Calculated properties

ordered MoS<sub>0.5</sub>Se<sub>1.5</sub> [P-3m1, #164], (0001) biaxial strain, ε<sub>∥</sub> = +1.6%, ε<sub>⊥</sub> = 0 / HSE06@PBE / computed smallest direct gap 1.721 eV
SnTi<sub>2</sub>Sr<sub>3</sub>O<sub>9</sub> [P4/mmm, #123] / optB88-vdW / hole mass (harmonic mean over directions) 1.244 m_e